amorphous SiO2 surface with 4.1 OH groups per nm² after Ru(tmm)(CO)3 reacts with O-H* to form O-Ru(CO)3(tmm·H)*, H2 adsorbed, 1.45 nm² supercell by rev-vdW-DF2//r²SCAN+rVV10 (remark: not checked against measurements; one patch of a glass that a learned potential made; the slab has a lower form) → adsorption energy of the intact molecule, negative when bound -0.09 eV